Simulation summary

Compound, Space group, Method, Result
calcium pyroniobate (Ca2Nb2O7), No. 9, r²SCAN, energy relative to competing phases 41 meV/atom
mercury cadmium bromide (Hg2CdBr6), No. 21, r2SCAN+rVV10, energy relative to competing phases 64 meV/atom
mercury vanadium oxide (HgVO3), No. 2, r2SCAN+rVV10, energy relative to competing phases -22 meV/atom
magnesium scandium tantalum oxide (Mg2ScTaO6), No. 146, r2SCAN+rVV10, energy relative to competing phases 32 meV/atom; cohesive energy 6.63 eV atom⁻¹
cadmium sulphide (CdS), No. 156, HSE06+D3, energy relative to competing phases 62 meV/atom
Cs12Zr6AsF33, P1, r²SCAN, energy relative to competing phases 21 meV/atom
Li8B18O, C2/m, r²SCAN, energy relative to competing phases 9 meV/atom
lithium copper zirconium sulfide (LiCuZrS3), No. 36, r2SCAN+rVV10, energy relative to competing phases 10 meV/atom
intermetallic NbFeRh2, No. 123, r²SCAN, energy relative to competing phases 67 meV/atom
strontium silver bismuth oxide (SrAgBi2O6), No. 65, r²SCAN, energy relative to competing phases 63 meV/atom
intermetallic HgPb5Bi2, No. 139, r2SCAN+rVV10, energy relative to competing phases 24 meV/atom; density of states at the Fermi level 0.47 per eV per atom
LiSr2Sn3, Pmmn, r2SCAN+rVV10, energy relative to competing phases 11 meV/atom; density of states at the Fermi level 0.30 per eV per atom